* hydroxylated monoclinic-phase ZrO₂(1̄11) at 4.5 bridging OH per nm², reaction O-H* + Zr(OtBu)4 → O-Zr(OtBu)3* + tBuOH (first ligand exchange), lateral cell size 1.33 nm²: r²SCAN+rVV10 H-O distance at the transition state (a bond that the reaction forms) 1.09 Å, Zr-O distance at the transition state (a bond that the reaction forms) 2.19 Å, O-H distance at the transition state (a bond that the reaction breaks) 1.37 Å, Zr-O distance at the transition state (a bond that the reaction breaks) 2.27 Å